Calculated properties

With r²SCAN+rVV10, we obtain for an N atom (in a molecule with no bond to the surface; bonded to C and W; one of 2 alike) of intact adsorbed W(NtBu)2(NMe2)2 on α-cristobalite SiO2(101) surface with 2.4 OSi(CH3)3 and 2.4 OH groups per nm² (surface coverage 0.61 nm⁻²) (remark: one of several forms of this termination) a d(N–C) of 1.43 angstrom, a d(N–W) of 1.77 angstrom and a Δz above the uppermost heavy atom of the adsorbate-free surface of 3.0 angstrom.